MgAg5Zn (P4/mmm) by mBEEF → density of states within about 0.4 eV of the Fermi level 0.298 states/eV per atom
BiPd₂La₂ (P4/mbm) by rSCAN → density of states within about 0.4 eV of the Fermi level 0.582 states/eV per atom
Co₇Hf₄Ge₃Si₃ (R3m), neutral Co monovacancy (V_Co) (6-fold site), 34-atom cell by DFT-PBEsol → density of states within about 0.4 eV of the Fermi level 0.491 states/eV per atom
HfTi7C2N2 (Pmm2), Si substituting for C (site 2 of 2), 1 in 8 by r2SCAN-L → density of states within about 0.4 eV of the Fermi level 0.574 states/eV per atom
Ni₆TaHf (P6̄m2) by vdW-DF-cx → density of states within about 0.4 eV of the Fermi level 0.466 states/eV per atom
Ta3TiVC5 (R3m), neutral C vacancy (site 3 of 5), 40-atom cell by DFT-HSE06 → density of states within about 0.4 eV of the Fermi level 0.272 states/eV per atom
Ga₄Pd₆Y (P6̄m2), neutral Ga monovacancy (V_Ga) (9-fold site), 33-atom cell by DFT-PBEsol → density of states within about 0.4 eV of the Fermi level 0.402 states/eV per atom
Ir₆Zr₂B (P4/mmm), Sc dopant on a Zr site (Sc_Zr), 1 in 8 by DFT-HSE06 → density of states within about 0.4 eV of the Fermi level 0.277 states/eV per atom